DFT results

Formula & Symmetry & Case & Theory & Remark & Result \\
\hline
clean W(110) & - & one impact of a neutral 15 eV Ar atom, incident along the normal, aimed at a point 0.1 Å from the middle of the widest gap between the top atoms, on a line that passes 1.57 Å from W at the top and 1.73 Å from W at the top, slab at 0 K, at the moment of the greatest force on the projectile & PBEsol on r2SCAN geometries & not checked against measurements; one trajectory, not a mean & potential energy (relative to the slab at rest and the projectile far away) 11.15 eV \\
amorphous Ga-Zn-O with Ga:Zn = 5:1 & - & Ga atom (neighbours O at 1.83, 1.87, 1.90 and 1.91 Å; nearest metal Ga at 2.91 Å; 1.85 Å from the defect) at an O vacancy (charge +1; the missing O was bonded to 3 Ga; nearest metals Ga at 1.7 Å, Ga at 1.9 Å, Ga at 2.1 Å, Ga at 2.8 Å and Zn at 3.1 Å) & LAK on r2SCAN geometries & a learned potential made the glass; this form is never the stable one in HSE06 & net s spin on the atom (in its PAW sphere) 0.010 electrons; net p spin on the atom (in its PAW sphere) 0.017 electrons; net d spin on the atom (in its PAW sphere) 0.013 electrons \\
surface vacancy in fcc Rh(311) & - & unreconstructed & RPBE & not checked against measurements & formation energy (against the bulk) 0.40 eV \\
solid gallium 2,4-pentanedionate (Ga(C5H7O2)3) & - & molecular solid in P21/c, primitive cell of 4 formula units, assumed to pack like the corresponding aluminum compound & rev-vdW-DF2 & - & mean Ga-O bond length 1.981 Å; shortest intermolecular O-H contact 2.29 Å; shortest intermolecular H-H contact 2.15 Å; shortest intermolecular C-H contact 2.78 Å; shortest intermolecular Ga-C contact 4.32 Å \\
tetragonal (P42/nmc) ZrO2 with Y on 6.25% of the cation sites and Nb on 6.25% of the cation sites & - & clamped to the polar phase's (001) plane at -2% biaxial strain, in its own lowest orientation, one quasi-random Zr28Y2Nb2O64 cell & HSE06 on r2SCAN+rVV10 geometries & the same calculation in r2SCAN+rVV10 missed its lab check & energy relative to the polar Pca21 film 3.6 meV per formula unit \\
clean α-Al$_{2}$O$_{3}$(0001) surface & - & surface Al atom (bonded to 6 O; 0.7 Å below the adsorbate-free surface's top heavy atom) beside the adsorbed product of the step SiMe3(NMe2) → SiMe3* + NMe2*, surface coverage 0.73 nm⁻² & r2SCAN ΔSCF on r2SCAN+rVV10 geometries & its lab check passed, but had no case like this; its calibration, in a metal, may not carry over; the product may have lower forms & core-level Al 2p3/2 binding energy (from the vacuum level of the adsorbate-free surface, calibrated to one measured line) 78.56 eV \\
amorphous In-Ga-Zn oxide (In:Ga:Zn = 4:2:3) & - & O atom (neighbours Ga at 1.89 Å (which has 4 O), Zn at 1.97 Å (4 O), In at 2.13 Å (5 O), In at 2.21 Å (5 O); 2.91 Å from the defect) at an O vacancy (charge +2; the missing O was bonded to 1 In, 1 Ga and 2 Zn; nearest metals Zn at 2.1 Å, In at 2.5 Å, Ga at 2.6 Å, Zn at 2.7 Å and Zn at 3.5 Å) & r²SCAN & not checked against measurements; a learned potential made the glass; includes a lasting rearrangement of the glass; without the cell's charged background, about 0.2 eV higher per unit of positive charge; with the core hole its sign may differ & initial-state O 1s binding-energy shift (relative to its element's mean in the defect-free film) 1.34 eV; initial-state O 1s binding-energy shift (relative to the same atom without the defect) 1.67 eV \\
β-Si$_{3}$N$_{4}$(0001) with surface densities of 6.0 nm⁻² for NH$_{2}$ and 6.0 nm⁻² for NH & - & band of the antisymmetric Si-H stretch of SiH2 bonded to I and N (one mode per cell) at the reacting site after the step N-H* + SiH2I2 → N-SiH2I* + HI, simulation cell of 1.5 nm² & GGA-PBEsol & not checked against measurements; the product may have lower forms & infrared intensity (per cell, field normal to the surface) 3.2 km/mol \\
clean anatase TiO$_{2}$(101) surface & - & surface O atom (bonded to 3 Ti; 2.4 Å below the surface's top heavy atom; one of 6 alike) & r2SCAN+rVV10 & - & shortest bond length O-Ti 1.78 Å; longest bond length O-Ti 2.07 Å \\
anatase TiO2 with 2 Y for Ti and 1 O vacancy in 16 formula units & - & lowest arrangement found, stress-free, space group P1, the ideal anatase cell's axes a ≤ b & GGA-PBEsol & the same calculation in PBEsol on the r2SCAN+rVV10 structure missed its lab check; the anatase cell is probably only metastable & optical permittivity along a 6.13; optical permittivity along b 5.83; optical permittivity along c 5.60 \\
gas-phase ion-pair formation e⁻ + nPrOH → nPr⁺ (rearranged) + OH⁻ + e⁻ & - & parent molecule: 1-propanol & CCSD(T)//ωB97X-D3(BJ) & not checked against measurements & thermochemical threshold energy at 0 K 9.47 eV \\
Y-substituted Pbca HfO$_{2}$ (6.25% of cation sites) carrying both compensating (1.56%) and uncompensated (3.12%) vacancies on the O sublattice & - & cell and ions relaxed to zero stress, single Hf$_{30}$Y$_{2}$O$_{61}$ SQS cell & r2SCAN+rVV10 & - & mean Bader charge of Y 2.25 e; mean Bader charge of Hf 2.64 e; mean Bader charge of O -1.37 e \\
amorphous InGaZnO_x (In/Ga/Zn molar ratio 3/1/2) & - & In atom (neighbours O at 2.13, 2.13, 2.20, 2.24, 2.25 and 2.26 Å; nearest metal Zn at 2.92 Å; 3.12 Å from the defect) at interstitial H (charge 0; as H on metal; nearest metals In at 2.4 Å, Zn at 2.7 Å, Zn at 2.8 Å, Zn at 3.0 Å and In at 3.1 Å) & r²SCAN & a learned potential made the glass; the structure isn't a minimum in HSE06; this form is never the stable one in HSE06 & net s spin on the atom (in its PAW sphere) -0.001 electrons; net p spin on the atom (in its PAW sphere) -0.001 electrons; net d spin on the atom (in its PAW sphere) 0.000 electrons \\
gaseous SiCl3(OPh) & - & name: trichloro(phenoxy)silane & ωB97X-D3(BJ) & - & Hirshfeld charge on the Si atom 0.41 e; least positive Hirshfeld charge on one Cl atom -0.10 e; most positive Hirshfeld charge on one Cl atom -0.09 e; Hirshfeld charge on the phenoxo ligand -0.13 e \\
Mo(CO)₆ adsorbed on the clean m-WO₃(001) surface & - & molecular adsorption, coverage 0.92 nm⁻² & r2SCAN+rVV10 & - & net Bader charge on the adsorbate 0.02 e; vacuum level shift on adsorption -0.54 eV \\
TaC & Fm$\bar{3}$m, cubic & neutral C vacancy, μ_C taken from the elemental phase & r2SCAN+rVV10 on rescaled r2SCAN geometries & not checked against measurements & formation energy 0.61 eV \\